InSbO3 in R-3, sheet, 2 layers by HSE06+D3(BJ) → ionization energy 6.2 eV
MgSbSe2I in C2/m, (100) slab, 6.6 Å thin film by HSE06 → ionization energy 6.0 eV
ferrous sulphate (FeSO4) in Pmn21, (100) slab, 11.9 Å thin film by r²SCAN (remark: not the ground state) → ionization energy 5.3 eV
Ba2GeNAs in P21/m, (010) slab, 8.4 Å thin film by LDA → ionization energy 2.8 eV
YNbAsO in P4/nmm, (100) surface, 7.9 Å film by HISS → ionization energy 4.0 eV
AgAlO2 in P63/mmc, (10-10) surface, 7.5 Å film by AM05 → ionization energy 5.2 eV
α-uranyl oxide in P-3m1, (10-10) slab, 9.8 Å thin film by HSE06 → ionization energy 8.3 eV
Pb2SnS2Te in P-3m1, (11-20) slab, 8.5 Å thin film by LDA → ionization energy 4.7 eV
ordered Ga0.6Al0.4P0.4Sb0.6 in Cm, (010) slab, 4.1 Å thin film by PBEsol → ionization energy 5.2 eV
ScAl5N6 in P31m, (10-10) slab, 14.3 Å thin film by HLE16 → ionization energy 6.9 eV
GaAlBi2 in I-42d, (110) surface, 9.0 Å film by r²SCAN → ionization energy 4.4 eV
CaYAgS3 in P21/m, (001) slab, 8.8 Å thin film by r²SCAN+SOC → ionization energy 5.3 eV